Computed values

formula  space group  case  functional  remark  surface energy [J m-2]
TiMo2Ga2  P4/mbm  (100) surface, 10.0 Å film  PBEsol  -  2.79
CrRh3  #139  (100)-oriented surface, 3.7 Å thick layer  PBEsol  -  2.76
Pd5Au  C2/m  (010) surface, 16.6 Å film  mBEEF  doubtful: it includes the strain energy of another functional's geometry  1.46
Mg2HgZnS4  #156  (11-20)-oriented surface, 9.9 Å thick layer  PBEsol+D3(BJ)  doubtful: it includes the strain energy of another functional's geometry  0.73
Ag2Cu3  #139  (101)-oriented surface, 8.2 Å thick layer  r²SCAN+SOC  doubtful: it includes the strain energy of another functional's geometry  1.42
Ba2N  #166  (10-11)-oriented surface, 13.4 Å thick layer  SOGGA  -  0.31
Fr2TlAlF6  #225  (110)-oriented surface, 9.6 Å thick layer  PBEsol  -  0.28
pyrite-type SnN2  -  (001)-oriented surface, 5.1 Å thick layer  PBEsol  -  1.48